First-principles data

Calculations on Ca₂FeCo₃Si₂P₂ in C2 with GGA-PBEsol yield a mean density of states in a window of roughly ±0.4 eV centred on E_F of 0.538 states/eV per atom, a Hill shear modulus of 95.83 GPa, a Hill-averaged Young's modulus of 230.4 GPa, a maximum zone-centre vibrational frequency of the computational cell of 413.3 1/cm, an E_mix (ref. CaCo₂SiP and CaFe₂SiP, both I4mm) of -12.94 meV per atom and a Poisson's ratio (Voigt–Reuss–Hill average) of 0.202.